Within RPBE ΔSCF on r2SCAN+rVV10 geometries, a C atom (bonded to H and 2 C) of intact adsorbed hexafluoroacetylacetone (enol) on (2×2)-O_hcp/Ru(0001) at θ_O = 0.25 (at a coverage of 0.99/nm²) (remark: not checked against measurements) is found to have a core-level C 1s binding-energy shift (relative to C bonded to H and 2 C in gaseous Hhfac, after adding the adsorbate-free surface's work function) of -2.44 eV.

A C atom (in C10H24MoN3; bonded to N and 3 C; one of 2 alike) of the adsorbed product of the step O-H* + Mo(NtBu)2(NMe2)2 → O-Mo(NtBu)2(NMe2)* + HNMe2 on (101)-oriented α-cristobalite SiO2 with a single-silanol surface concentration of 4.9 × 10¹⁴ cm⁻² (at a coverage of 0.61/nm²) was studied in PBEsol ΔSCF on r2SCAN+rVV10 geometries (remark: not checked against measurements; the product may have lower forms), where its core-level C 1s binding-energy shift (relative to C bonded to N and 3 C in gaseous Mo(NtBu)2(NMe2)2) equals 0.21 eV.

A C atom (bonded to H, O and 2 C; one of 4 alike) of intact adsorbed Hf(OiPr)4 on hydroxyl-terminated α-Al2O3(0001) at a bridging OH coverage of 15.3 nm⁻² (at a coverage of 0.73/nm²) was studied in HSE06 ΔSCF on r2SCAN+rVV10 geometries (remark: not checked against measurements), where its core-level C 1s binding-energy shift (relative to C bonded to H, O and 2 C in gaseous Hf(OiPr)4) equals -0.94 eV.

Within PBEsol ΔSCF on r2SCAN+rVV10 geometries, a C atom (in C5HF6O2; bonded to H and 2 C) of reacted hexafluoroacetylacetone (enol) (split into C5HF6O2 (on Hf) and H (on O)) on amorphous HfO2 with 6.7 OH groups/nm² (at a coverage of 0.84/nm²) (remark: not checked against measurements; one small patch, and a learned potential made the glass; other products may be lower) is found to have a core-level C 1s binding-energy shift (relative to C bonded to H and 2 C in gaseous Hhfac) of -2.48 eV.

A C atom (in C4H14N3Zr; bonded to 3 H and N; one of 4 alike) of the adsorbed product of the step N-Zr(NMe2)3* + NH3 → N-Zr(NH2)(NMe2)2* + HNMe2 (earlier: Zr(NMe2)4 binds at N-H and loses NMe2 as HNMe2) on β-Si3N4(0001) with 6.0 NH2 and 6.0 NH per nm² (coverage 0.67 per nm²) was studied in HSE06 ΔSCF on r2SCAN+rVV10 geometries (remark: not checked against measurements; the product may have lower forms), where its core-level C 1s binding-energy shift (relative to C bonded to 3 H and N in gaseous Zr(NMe2)4) equals -1.81 eV.

A C atom (in C6H6, which has no bond to the surface; bonded to H and 2 C; one of 6 alike) of reacted (benzene)(1,3-cyclohexadiene)ruthenium (split into C6H8Ru (on Mo and O) and C6H6 (with no bond to the surface)) on half-monolayer (2×1) phase of O in triply coordinated sites on Mo(110) (at a coverage of 0.89/nm²) was studied in PBEsol ΔSCF on r2SCAN+rVV10 geometries (remark: not checked against measurements; other products may be lower; a charge-transfer final state, so the main line may lie higher), where its core-level C 1s binding-energy shift (relative to C bonded to H, 2 C and Ru in gaseous Ru(C6H6)(chd), 1.41, 1.42 and 2.21 Å from its heavy neighbours, after adding the adsorbate-free surface's work function) equals -1.07 eV.

Within r2SCAN ΔSCF on r2SCAN+rVV10 geometries, a C atom (in C4H12N2Sn; bonded to 3 H and N; one of 4 alike) of reacted Sn(NMe2)4 (split into C4H12N2Sn (on W) and 2 × C2H6N (on W)) on bare W(110) (coverage 0.88 per nm²) (remark: not checked against measurements; other products may be lower; the hole is probably overscreened in this small cell; a charge-transfer final state, so the main line may lie higher) is found to have a core-level C 1s binding-energy shift (relative to C bonded to 3 H and N in gaseous Sn(NMe2)4, after adding the adsorbate-free surface's work function) of 0.08 eV and a final-state (screening) part of the C 1s shift (relative to C bonded to 3 H and N in gaseous Sn(NMe2)4, after adding the adsorbate-free surface's work function) of -1.53 eV.

A C atom (bonded to O and Co, and to O of the surface) of intact adsorbed CoCp(CO)2 on Ir(111) slab with a p(2×2) array of O adatoms in threefold fcc positions (¼ monolayer) (at a coverage of 0.98/nm²) was studied in r2SCAN ΔSCF on r2SCAN+rVV10 geometries (remark: not checked against measurements; partly dissociated, with a bond stretched by over 18%; at best metastable, as a reacted form is lower; a bond of the surface opens), where its core-level C 1s binding-energy shift (relative to C bonded to O and Co in gaseous CoCp(CO)2, after adding the adsorbate-free surface's work function) equals -0.92 eV, its initial-state part of the C 1s shift (relative to C bonded to O and Co in gaseous CoCp(CO)2, after adding the adsorbate-free surface's work function) equals 1.58 eV and its final-state (screening) part of the C 1s shift (relative to C bonded to O and Co in gaseous CoCp(CO)2, after adding the adsorbate-free surface's work function) equals -2.50 eV.

A C atom (bonded to 3 H and N; C-N 1.48 Å; one of 5 alike) of intact adsorbed HfCp(NMe2)3 on bare Si(100) in the p(2×2) buckled-dimer reconstruction (at a coverage of 0.85/nm²) was studied in PBEsol ΔSCF on r2SCAN+rVV10 geometries (remark: not checked against measurements; partly dissociated, with a bond stretched by over 18%), where its core-level C 1s binding-energy shift (relative to C bonded to 3 H and N in gaseous HfCp(NMe2)3) equals 0.27 eV.